Formula; Symmetry; Method; Result; measured
Rb2TlGaTe4; I-42m; r2SCAN meta-GGA; "theoretical density 5.42 g/cm3; energy relative to the most stable decomposition products 16 meV per atom; atomisation energy per atom 2.70 eV atom⁻¹"; -
cassiterite (SnO2); -; r2SCAN meta-GGA; "theoretical density 6.90 g/cm3; energy relative to the most stable decomposition products -514 meV per atom; atomisation energy per atom 4.85 eV atom⁻¹"; density 7 g/cm³ (tetragonal), cohesive energy 1381.1 kJ/mol (enthalpy of atomisation at 298.15 K)
Mg6Pd3Sn; P4/mmm; r2SCAN meta-GGA; "theoretical density 5.19 g/cm3; energy relative to the most stable decomposition products 84 meV per atom; atomisation energy per atom 3.02 eV atom⁻¹; total DOS at the Fermi energy 0.37 per eV per atom"; -
Sn3RuS4; P63mc; r2SCAN meta-GGA; "theoretical density 4.77 g/cm3; atomisation energy per atom 3.98 eV atom⁻¹"; -
PrRu2Si2; I4/mmm; r2SCAN meta-GGA; "theoretical density 7.58 g/cm3; energy relative to the most stable decomposition products -176 meV per atom; total DOS at the Fermi energy 0.41 per eV per atom"; -
BaGe2; P-3m1; r2SCAN meta-GGA; "theoretical density 5.60 g/cm3; energy relative to the most stable decomposition products 26 meV per atom; atomisation energy per atom 3.87 eV atom⁻¹; total DOS at the Fermi energy 0.10 per eV per atom"; BaGe2 (orthorhombic BaSi2 type, Pnma): density 5.14 g/cm³
WRe3C2; P-6m2; r2SCAN meta-GGA; "theoretical density 18.12 g/cm3; energy relative to the most stable decomposition products 14 meV per atom; atomisation energy per atom 7.72 eV atom⁻¹; total DOS at the Fermi energy 0.23 per eV per atom"; -
PaMn2; Fd-3m; r2SCAN meta-GGA; "theoretical density 11.47 g/cm3; energy relative to the most stable decomposition products -22 meV per atom; atomisation energy per atom 4.30 eV atom⁻¹; total DOS at the Fermi energy 0.75 per eV per atom"; -